First-principles data

| compound | symmetry | system | method | near-Fermi-level density of states (DOS, window half-width ≈ 0.2 eV) [states/eV per atom] |
|---|---|---|---|---|
| WNi₂Cu | P4/mmm | (110) facet, 5.6-Å-thick slab | MS0 | 0.590 |